| Formula | Symmetry | Case | Functional | Remark | Result |
|---|---|---|---|---|---|
| Cs2TeF4Br2 | I4/mmm | - | r2SCAN | - | mean electronic relative permittivity 2.644; long-wavelength refractive index (mean over directions) 1.626; birefringence (extraordinary less ordinary index) 0.328 |
| Cd3Hg2STe4 | R3m | - | PBEsol | without LO-TO splitting | highest zone-center phonon 242 cm-1 |
| rubidium tantalum fluoride RbTaF6 | No. 225 | - | PET-MAD-S 1.6+D3(BJ) (machine-learned potential) | - | volume 25.8 Å³/atom |
| intermetallic MnFe2In | No. 225 | - | PBEsol | without LO-TO splitting | highest zone-center phonon 265 cm-1 |
| hexagonal BaBr2 | P-62m | -1.5% uniaxial strain along [1-100] | r2SCAN | - | mean transverse strain 0.562 % |
| Cs5CuO2Te | No. 123 | at p = 1 GPa | r2SCAN | - | calculated smallest direct gap 0.988 eV |
| SiSe2 | No. 122 | biaxial ε_∥ = +2.4%, (001) plane | PBEsol | - | calculated smallest direct gap 2.482 eV |
| vanadium chromium boride VCrB2 | No. 38 | at p = 10 GPa | PET-MAD-S 1.6 (machine-learned potential) | without LO-TO splitting | highest zone-center phonon 833 cm-1 |